DFT results

compound & space group & theory & remark & magnetization M [Bohr magnetons per atom] \\
\hline
Rb$_{2}$Ba$_{2}$HfNb$_{2}$O$_{10}$ & Cmcm & r²SCAN & - & 0.00 \\
CrFe2Pt4 & P4/mmm & r²SCAN & the magnetic order is undecided & 0.00 \\
NaCa6O6(O2) & P4/nmm & r2SCAN+U & the magnetic order is undecided & 0.07 \\
Hf$_{3}$InPbB$_{2}$N & R3m & r²SCAN & - & 0.00 \\